Computed values

When a Si dangling bond (backed by three O) with added O near the interface of SiO2 on Si0.5Ge0.5(001) strained to Si (3.2 Å into the amorphous SiO2 from interface 2) is calculated with HSE06 (remark: one site in one model; shallow levels aren't counted; a lower structure may be missing; the passivant also bonds to other atoms), the charge state with the lowest formation energy at every Fermi level in the Si₀.₅Ge₀.₅ gap is -1 e.
When a single Sn adatom on monolayer 1T-SnS2 is calculated with r2SCAN+rVV10 (remark: this method missed its lab check on metal adatoms; may depend on the cell and k-mesh), the adatom adsorption energy E_ads (gas-phase atom as zero, negative if bound) is -2.334 eV.